Computed values

1. polar o-phase (Pca21) HfO2 (111) film with 5 layers of metal ions and vacuum on both sides, polar axis ∥ c, biaxial strain ε = +3%, 1 × (OH⁻ on the +P face, H⁺ on the −P face) added per 48 Å² surface cell: r²SCAN+rVV10 (remark: not checked against measurements) average nearest-neighbour bond length in cation plane 1 starting from the polarisation's positive face 2.119 Å, average nearest-neighbour bond length in cation plane 2 starting from the polarisation's positive face 2.138 Å, average nearest-neighbour bond length in cation plane 3 starting from the polarisation's positive face 2.144 Å, average nearest-neighbour bond length in cation plane 4 starting from the polarisation's positive face 2.144 Å, average nearest-neighbour bond length in cation plane 5 starting from the polarisation's positive face 2.121 Å
2. m-ZrO2 (101) slab in vacuum (P21/c, 7 cation layers), clean surface: r²SCAN+rVV10 (remark: not checked against measurements) mean cation–anion bond length in cation layer 1 (numbered from the surface, average of the two faces) 2.037 Å, mean cation–anion bond length in cation layer 2 (numbered from the surface, average of the two faces) 2.123 Å, mean cation–anion bond length in cation layer 3 (numbered from the surface, average of the two faces) 2.140 Å, mean cation–anion bond length in cation layer 4 (numbered from the surface, average of the two faces) 2.141 Å
3. m-Hf0.5Zr0.5O2 (-111) slab in vacuum (P21/c, 5 cation layers), Hf and Zr on alternating planes, each surface covered with 1 H2O per 44 Å² cell: r²SCAN+rVV10 (remark: not checked against measurements; sensitive to the arrangement of H) average nearest-neighbour bond length in cation plane 1 starting from the higher-vacuum-level face 2.130 Å, average nearest-neighbour bond length in cation plane 2 starting from the higher-vacuum-level face 2.133 Å, average nearest-neighbour bond length in cation plane 3 starting from the higher-vacuum-level face 2.132 Å, average nearest-neighbour bond length in cation plane 4 starting from the higher-vacuum-level face 2.133 Å, average nearest-neighbour bond length in cation plane 5 starting from the higher-vacuum-level face 2.146 Å